otherwise H-terminated Si(001)-(2×1) with rebonded SB steps, reaction PH2C(CH3)3(g) → PHC(CH3)3* + H* (dissociative adsorption) at two neighbouring rebonded atoms at a step's foot (bare Si and bare Si), 4.73 nm² cell by rev-vdW-DF2//r2SCAN+rVV10 (remark: r2SCAN+rVV10 missed its lab check on barriers) => activation barrier (from the adsorbed state) 0.20 eV, transition-state energy (relative to the separated reactants) -1.49 eV, reverse barrier 1.30 eV
sinoite (disilicon dinitride oxide), silicon-site titanium (TiSi), charge -2, spin 1, about C1 symmetry, nucleus: Ti with 1 O at 1.91 Å and 3 N at 2.05 to 2.08 Å, part of the defect and with the most spin by HSE06 (remark: transition-metal guests' couplings missed their lab check; this charge is never the stable one; the ground state is unsure; much of the isotropic part may be the PAW potential's error; the orbital term is left out, and may be large) => principal ⁴⁷Ti hyperfine value (smallest in size) 23.5 MHz, principal ⁴⁷Ti hyperfine value (middle in size) 30.5 MHz, principal ⁴⁷Ti hyperfine value (largest in size) 44.3 MHz, core-polarization part of the isotropic ⁴⁷Ti hyperfine coupling 48.0 MHz
the gas-phase reaction MoO2Br2 + SiH3NHSiH3 → MoO2(N(SiH3)2)Br + HBr, second reactant: a molecular model of an imide bridge; surface modeled: silicon nitride by ωB97X-D3(BJ) => Mo-Br distance (reacting bond in the first reactant) 2.38 Å, Mo-Br Mayer bond order (reacting bond in the first reactant) 1.03, Hirshfeld charge on the Mo in the first reactant 0.83 e, H-N distance (reacting bond in the second reactant) 1.01 Å, H-N Mayer bond order (reacting bond in the second reactant) 0.91
gas-phase dissociation AlCl(OSiMe3) → AlCl + OSiMe3 by B2GP-PLYP-D3(BJ)//ωB97X-D3(BJ) (remark: not checked against measurements) => bond dissociation energy at 0 K 3.80 eV